{"formula": "interstitial O near the interface of SiO2 on the polar faces of Al0.25Ga0.75N", "case": "5.7 Å into the amorphous SiO2 from interface 2, the N face, (000-1), of Al0.25Ga0.75N against SiO2, bonded to 1 O + 1 Si at charge +1, bonded to 1 Ga + 1 Si at charge -2", "xc": "DFT-r2SCAN", "remark": "one site in one model; shallow levels aren't counted; includes a wider rearrangement of the stack; the defect moves or rebonds away from this site; its depth differs with its charge", "stable charge state at the VBM of Al₀.₂₅Ga₀.₇₅N [e]": 0.00, "stable charge state at the CBM of Al₀.₂₅Ga₀.₇₅N [e]": -2}
{"formula": "Al at the Si site near the Si₃N₄-on-Al₀.₂₅Ga₀.₇₅N polar-face interfaces", "case": "0.8 Å into the amorphous Si3N4 from interface 2, the N face, (000-1), of Al0.25Ga0.75N against Si3N4, at a site bonded to 4 N", "xc": "TASK", "remark": "one site in one model; shallow levels aren't counted", "stable charge state at the VBM of Al₀.₂₅Ga₀.₇₅N [e]": 0.00, "stable charge state at the CBM of Al₀.₂₅Ga₀.₇₅N [e]": -1}